Formula & Symmetry & Case & Method & Remark & Result & observed \\
\hline
GeSi7 & R3 & Sb substituting for Ge, 1 in 4 & rSCAN & - & density of states within about 0.4 eV of the Fermi level 0.157 states/eV per atom & - \\
Cu3In2AlO6 & C2/m & V_O^{×} defect (next to 1 Al and 1 Cu), 36 atoms per supercell, pure elements as reference & vdW-DF-C09 & doubtful: it includes the strain energy of another functional's geometry & defect formation energy 3.98 eV & - \\
HfRhGa & P-62m & - & PET-OMAD-S (machine-learned potential) & - & volume 16.3 Å³ per atom & - \\
Pb2ZrTiO6 & R3m & - & revPBE+U & - & computed band gap 2.99 eV & - \\
MgZn2S3 & Cm & - & HSE06@PBE & - & computed band gap 3.76 eV & - \\
polar orthorhombic ZrO2(100) surface & - & 10.4 Å thick film & WC & doubtful: it includes the strain energy of another functional's geometry & surface energy 1.40 J/m² & ZrO2 (monoclinic, P21/c): mean surface energy = 1.9 J/m² (surface enthalpy, derived from calorimetric data) \\
InGaPAs & R3m & Sn_P defect (next to 1 Ga and 3 In), 1 of 8 replaced & DFT (LDA) & doubtful: the moment doesn't fit the electron count, so bands are partly filled on this k-mesh & net spin moment of the cell 0.622 μB; largest spin moment on one atom 0.193 μB & - \\
ilmenite CdSnO3 & R-3 & - & DFT-PBEsol & - & lattice constant a 5.493 Å; lattice constant c 14.99 Å; density 7.098 g/cm³; mean distance to the nearest neighbour 2.095 Å; shortest distance between two atoms 2.061 Å & a = 5.454, c = 14.968 Å (ilmenite); CdSnO3 (perovskite type, Pnma): density = 7.615 g/cm³ (X-ray cell volume) \\
Ti2TaAl5 & P4/mmm & - & DFT-PBEsol & - & density of states within about 0.4 eV of the Fermi level 0.517 states/eV per atom & - \\
Nb2VSn & Ama2 & - & DFT-PBE & - & density of states within about 0.2 eV of the Fermi level 1.395 states/eV per atom & - \\
alpha-Si3N4 & P31c & V_N^{×} defect (site 4 of 4), 28-atom host supercell, N-rich regime & AM05 & doubtful: it includes the strain energy of another functional's geometry & defect formation energy 5.78 eV & - \\
ZnS & R3m & As_S defect (site 1 of 3), 1 of 12 replaced & TPSS & doubtful: the moment doesn't fit the electron count, so bands are partly filled on this k-mesh & net spin moment of the cell 0.556 μB; largest spin moment on one atom 0.149 μB & - \\
Na2Li2Ta3NbO12 & R3 & - & MACE-MPA-0 (machine-learned potential) & - & elastic Debye temperature 461.6 K & - \\
SnMoS4 & Cm & - & DFT (LDA) & - & volume 18.9 Å³ per atom & - \\
rhombohedral K2Sn2O3 & - & - & DFT (LDA) & - & energy of formation -1.57 eV per atom & - \\
In2Ga2AlSb5 & R3m & Ge_Al defect, 1 of 4 replaced & DFT-PBE & - & substitution energy 0.77 eV & - \\